First-principles data

Calculations on Hf2Nb3Pt (space group R-3m) with PBEsol yield a bulk modulus K of 178 GPa.

With PET-OMAD-S (machine-learned potential), we obtain for Al5GaAs6 (space group C222) a bulk modulus K of 67 GPa.